According to r2SCAN+rVV10, a freestanding HfO2 membrane with (011) faces and 8 cation layers, derived from the monoclinic P21/c polymorph (uncovered surfaces, 2×1 periodic cell) (remark: not checked against measurements) has a surface stress along the cell's 10.17 Å edge (positive if tensile) of -1.66 N/m, a surface stress perpendicular to the cell's 10.17 Å edge (positive if tensile) of 2.11 N/m and a magnitude of the shear surface stress along the cell's 10.17 Å edge of 0.31 N/m.